Calculations on intact adsorbed 3-hexyne on amorphous HfO2 with 6.7 OH per nm² (coverage 0.84 per nm²) with r²SCAN on r²SCAN+rVV10 geometries (remark: one small patch, and a learned potential made the glass) yield an adsorbate-induced vacuum level shift relative to the adsorbate-free surface of -0.15 eV.